1. Li<sub>2</sub>AgSiO<sub>4</sub> in Pc: HSE06 hybrid DFT theoretical band gap 1.40 eV